Computed values

Within TASK, AgCuIn$_2$S$_2$Se$_2$ (P1) is found to have an electron effective mass of 0.14 electron masses.
the potassium copper iridium hydride K$_2$CuIrH$_6$ (P$\bar{3}$m1) was studied in HSE06, where its electron effective mass equals 0.69 electron masses.
Within LDA, TiRuAl$_2$ intermetallic (F$\bar{4}$3m) is found to have an electron effective mass of 0.42 electron masses.
Within r2SCAN, the rubidium gold bromide Rb$_2$AuBr (Cmcm) is found to have an electron effective mass of 0.58 electron masses.
Be$_3$CdSe$_2$Te$_2$ (R3m) was studied in PBEsol, where its electron effective mass equals 0.19 electron masses.
ordered Ga$_{0.4}$Al$_{0.6}$P$_{0.6}$As$_{0.4}$ (R3m) was studied in r2SCAN+rVV10, where its electron effective mass equals 0.35 electron masses.
Within mBEEF, CsSnO6I (P312) is found to have an electron effective mass of 0.59 electron masses.
As$_4$B$_4$InN (R3m) was studied in r2SCAN, where its electron effective mass equals 0.23 electron masses.
Al$_6$As$_5$Sb (P3m1) was studied in r2SCAN, where its electron effective mass equals 0.32 electron masses.
the cesium sodium scandium hydride Cs$_2$NaScH$_6$ (Fm$\bar{3}$m) was studied in MS-PBEl, where its electron effective mass equals 1.02 electron masses.
Ag2ZnSiSe4 (Pmn21) was studied in LDA, where its electron effective mass equals 0.08 electron masses.
Within r2SCAN, ordered SrI$_{0.5}$Br$_{1.5}$ (P$\bar{4}$m2) (remark: doubtful) is found to have an electron effective mass of 0.41 electron masses.
ORb$_6$Te$_2$ (Fm$\bar{3}$m) was studied in N12, where its electron effective mass equals 0.25 electron masses.
Within HSE12, H$_2$LaO$_2$Y (P$\bar{4}$m2) (1/1 superlattice) is found to have an electron effective mass of 0.58 electron masses.
Fr3LuF6 (I4/m) was studied in PBEsol, where its electron effective mass equals 0.38 electron masses.
ordered BaYAgS$_2$Te$_{0.5}$Se$_{0.5}$ (Amm2) was studied in TASK, where its electron effective mass equals 0.80 electron masses.
AgPS3 (Immm) was studied in r2SCAN, where its electron effective mass equals 0.56 electron masses.
the lead zinc selenide Pb$_2$ZnSe$_3$ (Cc) was studied in MVS, where its electron effective mass equals 0.44 electron masses.
Within HSE06, CdCl$_3$FK$_2$ (Immm) is found to have an electron effective mass of 0.46 electron masses.
Within r2SCAN, the indium gallium aluminum phosphide In$_3$Ga$_2$AlP$_6$ (C222) is found to have an electron effective mass of 0.14 electron masses.
Within PBEsol, BeZn2CdTe4 (P-42m) is found to have an electron effective mass of 0.13 electron masses.
PbS$_3$TeZn$_3$ (P3m1) was studied in BEEF-vdW, where its electron effective mass equals 0.83 electron masses.
Within MGGAC, Ga2ScAsS3 (Cm) is found to have an electron effective mass of 0.47 electron masses.
Within PBEsol, ordered Cd$_{0.5}$Zn$_{0.5}$Se$_{0.75}$Te$_{0.25}$ (C2) is found to have an electron effective mass of 0.07 electron masses.
BrCs$_2$I$_3$Pb (Immm) was studied in r2SCAN, where its electron effective mass equals 0.22 electron masses.
Within PBEsol+SOC, the sodium iridium telluride NaIrTe$_2$ (P$\bar{3}$m1) is found to have an electron effective mass of 0.22 electron masses.
the tantalum iridium silicide TaIrSi (F$\bar{4}$3m) was studied in TPSS, where its electron effective mass equals 0.25 electron masses.
Within TASK, n = 2 Ruddlesden–Popper Ba$_3$Hf$_2$S$_7$ is found to have an electron effective mass of 0.30 electron masses.
Within PBEsol, ordered HfSi$_{0.5}$Ge$_{0.5}$O$_4$ (C222) is found to have an electron effective mass of 0.58 electron masses.
MgO$_7$Sb$_2$Zn (C2) was studied in PBEsol, where its electron effective mass equals 0.30 electron masses.
the radium aluminum bromide RaAl$_2$Br$_6$ (R3) was studied in rev-vdW-DF2, where its electron effective mass equals 1.49 electron masses.
the radium strontium selenide RaSr$_2$Se$_3$ (P$\bar{3}$m1) was studied in r2SCAN, where its electron effective mass equals 0.42 electron masses.